Computed values

According to r²SCAN+SOC, Pd3Te3Se in Cm, No. 8 (remark: doubtful: it includes the strain energy of another functional's geometry) has an energy of mixing from Pd3Te4 and Pd3Se4 in the C2/m structure of 9.540 meV/atom.